DFT results

band alignment (HSE06, as a correction to r²SCAN+rVV10) predicts that BaGaO6SbSr (100) (F-43m, cubic) (against: water) (remark: from the mean of two faces 2.4 eV apart; about 1.6 eV less on a face of like energy) has a limiting overpotential available for splitting neutral water on the most stable crystal face at the HSE06 level of 0.57 eV. HSE06 predicts that O4TaV (I-4m2, tetragonal) has a calculated bandgap energy of 1.76 eV. r²SCAN gives Fe5Ga2Si (112) (I4/mmm, tetragonal) a surface formation energy of 1.69 J/m². r²SCAN predicts that Ru2TiV2 (112) (I4/mmm, tetragonal) has an E_vac − EF of 4.11 eV. r²SCAN predicts that CoH2Sb4SiTa8 (I422, tetragonal) has a ΔEf of 0.04 eV/atom. r²SCAN gives Co2FeGa4 (I4/mmm, tetragonal) an atomic volume of 13.3 Å3/atom. r²SCAN predicts that AlMoSi (010) (Fdd2, orthorhombic) has a r2SCAN-calculated adsorption energy E_ads for CO of -2.13 eV. r²SCAN+U predicts that Cr2O7Ti2 (P-1, triclinic) has a bulk modulus B of 205 GPa.